Simulation summary

Crystal; Symmetry; System; Functional; Remark; Result
bilayer of a-HfO2 on top of a-InGa3Zn2O8; -; "O atom (bonded to 1 N at 1.49 Å, 1 Ga at 1.91 Å and 1 Zn at 2.19 Å; bonded to the added N; 6.0 Å into the amorphous InGa3Zn2O8 from the interface) at an O vacancy with added N (charge +1; 6.7 Å into the amorphous InGa3Zn2O8 from the interface) in a stack"; r2SCAN ΔSCF on HSE06 geometries; "atoms' shifts narrowly missed their lab check; one small model of the interface; includes a wider rearrangement of the stack"; core-level O 1s binding-energy shift (relative to the mean line inside the amorphous InGa3Zn2O8 without the defect) 2.02 eV
4H-silicon carbide; -; pair made of a C-site vacancy and F at the C position, 4H host, spin-1/2 pair with charge +2 on two quasi-cubic carbon sites, roughly C1 symmetry; PBEsol on HSE06 geometries; -; "net spin on all the C atoms 0.36 electrons; net spin on all the F atoms 0.00 electrons; net spin on all the Si atoms 0.64 electrons"
isolated neutral F–Os atom pair; -; pair potential normalized to the Coulomb repulsion of the bare nuclei, lowest electronic state obtained; scalar-relativistic r2SCAN; "not checked against measurements; lacks spin-orbit coupling, which matters here"; "screening function (1.4 Å apart) 0.000269; screening function (1.5 Å apart) -0.000246; screening function (1.6 Å apart) -0.000561"
aqueous etch step in which HF cleaves the Si-O bond of SiF2-O in the ring cluster SiF2O(SiH2O)2 used to model strained SiO2; -; 3 extra explicit H2O, [etchant] = 1 M, associative pathway; PBE0-D3(BJ)/SMD//B3LYP-D4; "this method missed its lab check; the change with temperature is unreliable"; log10 of the Eyring rate per bond in s⁻¹ (80 °C, 1 mol/L of etchant) 4.7
AlAuCa; Pnma, orthorhombic; r2SCAN-optimized geometry with lattice parameters b < a < c; PBEsol + Boltzmann transport with a constant mean free path; not checked against measurements; "transverse orbital magnetoresistance Δρ/ρ (averaged over three axes, with field times mean free path at 100 T nm) 2.0 %; transverse orbital magnetoresistance Δρ/ρ (averaged over three axes, with field times mean free path at 1000 T nm) 48 %; longitudinal orbital magnetoresistance Δρ/ρ (averaged over three axes, with field times mean free path at 100 T nm) 0.89 %; longitudinal orbital magnetoresistance Δρ/ρ (averaged over three axes, with field times mean free path at 1000 T nm) 18 %"
loss of OH from TiCl(OH) to give TiCl in the gas phase; -; -; CCSD(T)//ωB97X-D3(BJ); not checked against measurements; bond dissociation energy at 0 K 5.49 eV
pristine m-WO3(001); -; ordered monolayer of the sulfonic acid C6H6O3S (R-SO3H → RSO3* + H*, R = phenyl, H* on a surface anion), molecular coverage 1.84 nm⁻², 1 per periodic cell; BEEF-vdW on rev-vdW-DF2 geometries; "this kind of calculation missed its lab check; such changes were mostly too negative; protons moved, so the layer isn't quite the equation's product"; change in work function on coating (the step in the vacuum level, with no band bending) -1.44 eV
aqueous Si(OH)3-OSiH3 + OH⁻ reaction (Si–O cleavage, SiO2 cluster model); -; 1 further explicit water, etchant at 1 mol/L, associative path; r2SCAN-D4/SMD//B3LYP-D4; "this method missed its lab check; with so few waters the separated reactants lie too high, so the etchant seems too reactive"; "Gibbs energy of the reactant complex relative to the separated reactants (25 °C) -36.3 kJ/mol; Gibbs energy of the first transition state relative to the separated reactants (Si-O forms and H transfer, 25 °C) 13.1 kJ/mol; Gibbs energy of the intermediate relative to the separated reactants (adduct, 25 °C) -24.4 kJ/mol; Gibbs energy of the second transition state relative to the separated reactants (Si-O breaks, 25 °C) -4.1 kJ/mol; Gibbs energy of the product complex relative to the separated reactants (25 °C) -43.0 kJ/mol"